{"formula": "Cl2 adsorbed on bare Pd(111)", "case": "coverage 0.95 per nm², reacted: split into 2 × Cl (on Pd), 1 Cl-Cl bond opened", "xc": "r2SCAN+rVV10", "remark": "this method missed its lab check", "reactive adsorption energy from the gas (negative if exothermic) [eV]": -4.22}
{"formula": "XeF2(ads) on clean Cu(100)", "case": "coverage 0.99 per nm², reacted: split into Xe (on Cu) and 2 × F (on Cu), 2 Xe-F bonds opened", "xc": "rev-vdW-DF2", "remark": "the same calculation in r2SCAN+rVV10 missed its lab check", "reactive adsorption energy from the gas (negative if exothermic) [eV]": -4.70}
{"formula": "XeF2 on Cl-terminated Si(111), all top-layer Si dangling bonds capped by Cl", "case": "coverage 0.87 per nm², reacted: split into Xe (unbound) and 2 × F (on Si), 2 Xe-F bonds opened", "xc": "HSE06-D3//r2SCAN+rVV10", "remark": "not checked against measurements; other products may be lower", "reactive adsorption energy from the gas (negative if exothermic) [eV]": -4.67}
{"formula": "Sn(NMe2)4/bare Al(111)", "case": "coverage 0.91 per nm², reacted: split into SnC6H18N3 (on Al) and C2H6N (on Al), 1 Sn-N bond opened", "xc": "r2SCAN+rVV10", "remark": "this method missed its lab check; other products may be lower", "reactive adsorption energy from the gas (negative if exothermic) [eV]": -3.31}
{"formula": "ZnEt2 adsorbed on Ge(111), with one Cl on each top Ge atom", "case": "coverage 0.80 per nm², reacted: split into ZnC2H5Cl (with Cl from the surface, unbound) and C2H5 (on Ge), 1 Zn-C bond opened", "xc": "HSE06-D3//r2SCAN+rVV10", "remark": "not checked against measurements; other products may be lower", "reactive adsorption energy from the gas (negative if exothermic) [eV]": -1.60}
{"formula": "GaEt3 adsorbed on chlorinated rutile TiO2(110), with 2.6 terminal Cl and 2.6 bridging Cl per nm²", "case": "coverage 0.87 per nm², reacted: split into GaC4H10 (on Cl) and C2H5 (on O), 1 Ga-C bond opened", "xc": "HSE06-D3//r2SCAN+rVV10", "remark": "not checked against measurements; depends on the slab's thickness; other products may be lower", "reactive adsorption energy from the gas (negative if exothermic) [eV]": -1.43}
{"formula": "SiF4 adsorbed on the clean β-Ga2O3(010) surface", "case": "coverage 0.73 per nm², reacted: split into SiF3 (on Ga and O) and F (on Ga), 1 Si-F bond opened", "xc": "ωB97M-V//r2SCAN+rVV10", "remark": "not checked against measurements; the surface is metastable, as it has a lower form; other products may be lower", "reactive adsorption energy from the gas (negative if exothermic) [eV]": -2.66}
{"formula": "atomic N adsorbed on GaN(10-10), with one F on each top Ga and one H on each top N", "case": "coverage 1.01 per nm², reacted: NH (with H from the surface, on Ga and N)", "xc": "rev-vdW-DF2//r2SCAN+rVV10", "remark": "not checked against measurements; other products may be lower", "reactive adsorption energy from the gas (negative if exothermic) [eV]": -2.24}